Computed values

With transition-state theory on HSE06-D3(BJ)//r2SCAN+rVV10 with a CCSD(T) cluster correction, we obtain for the etch step (*O)3SiF + SF4(g) → (*O)2SiF2 + *OSF3 (SF4 breaking the Si-O back bond) on amorphous SiO2 with 4.1 OH per nm² (at the Si that starts bonded to F at 1.58, O at 1.60, O at 1.61 and O at 1.63 Å, whose 1.60 Å bond breaks, 1.45 nm² cell) (remark: r2SCAN+rVV10 missed its lab check on barriers; one patch of a glass that a learned potential made; one site of one small amorphous model; the reference surface relaxed to a lower form; the surface is metastable, as it has a lower form) a log10 of the forward rate per vacant site (s⁻¹) from the gas at a reactant partial pressure of 1 Torr and 25 °C of -9.4, a log10 of the forward rate per vacant site (s⁻¹) from the gas at a reactant partial pressure of 1 Torr and 250 °C of -5.1, a log10 of the forward rate per vacant site (s⁻¹) from the gas at a reactant partial pressure of 1 Torr and 600 °C of -2.7, a log10 of the rate constant in s⁻¹ for reaction from the adsorbed state at 25 °C of -6.0, a log10 of the rate constant in s⁻¹ for reaction from the adsorbed state at 250 °C of 1.5 and a log10 of the rate constant in s⁻¹ for reaction from the adsorbed state at 600 °C of 5.5. Calculations on the reaction H2(g) + F* → H* + HF(g) (exchange with a surface group; the two bonds swap partners) at a surface Si atom on F-terminated Si(001)-(2×1) (2.36 nm² cell) with transition-state theory on r2SCAN+rVV10 (remark: not checked against measurements) yield a log10 of the rate in s⁻¹ per unoccupied site for gas-phase reactant at 1 Torr crossing the barrier at 400 °C of -10.9, a log10 of the rate in s⁻¹ per unoccupied site for gas-phase reactant at 1 Torr crossing the barrier at 600 °C of -7.5, a log10 of the rate in s⁻¹ per unoccupied site for gas-phase reactant at 1 Torr crossing the barrier at 800 °C of -5.3 and a log10 of the rate in s⁻¹ per unoccupied site for gas-phase reactant at 1 Torr crossing the barrier at 1000 °C of -3.8.